{"formula": "(100)-oriented strontium arsenide surface", "sg": "Immm, orthorhombic", "case": "t_film = 9.1 Å", "xc": "r²SCAN+rVV10", "surface formation energy [J m-2]": 0.83}
{"formula": "thallium palladium selenide (Tl2Pd3Se4)", "sg": "Fmmm, orthorhombic", "case": "(110) facet, t_film = 10.8 Å", "xc": "LDA", "remark": "doubtful: it includes the strain energy of another functional's geometry", "surface formation energy [J m-2]": 0.67}